Simulation summary

1. Al2 Ba1 Mg1 Si1 [Imm2], Mg_Al (q = 0) center (4-fold site), 25-atom cell: HISS N(E) within ~0.4 eV of E_F 0.209 states/eV per atom
2. Ta2Pd [Fmmm], Nb substituting for Ta, 1 in 18: PBEsol N(E) within ~0.4 eV of E_F 0.759 states/eV per atom
3. Ir9 Pt1 W2 [P4/mmm], W_Ir (q = 0) center (site 3 of 4), 48-atom cell: HISS N(E) within ~0.4 eV of E_F 0.414 states/eV per atom
4. ditantalum silicide (Ta2Si) [I4/mcm], Be_Si center, 12.5% Be: r2SCAN N(E) within ~0.4 eV of E_F 0.522 states/eV per atom
5. Hf1 Mo1 Sb1 [I4/mmm], Mo_Sb (q = 0) center, 30-atom cell: r2SCAN N(E) within ~0.4 eV of E_F 0.392 states/eV per atom
6. Fe2NiGa [P4/mmm], neutral Fe-on-Ga antisite, 32-atom cell: r2SCAN N(E) within ~0.4 eV of E_F 0.626 states/eV per atom, spin polarization around the Fermi energy -54.87 %, net spin magnetic moment per cell 46.7 μB, highest spin moment of any atom 2.892 μB
7. Ag1 Zn4 [C2/m], Zn_Ag (q = 0) center, 30-atom cell: r2SCAN N(E) within ~0.4 eV of E_F 0.287 states/eV per atom
8. S3 Ta1 Te1 W1, Sb_Te center in a sheet, 1 in 6: r2SCAN+D3(BJ) N(E) within ~0.4 eV of E_F 0.446 states/eV per atom